First-principles data

Crystal, Space group, Case, Theory, Enthalpy of formation [eV/atom]
Co2PtPdCuSi, P-4m2, 4 + 4 superlattice, DFT-PBEsol, 0.03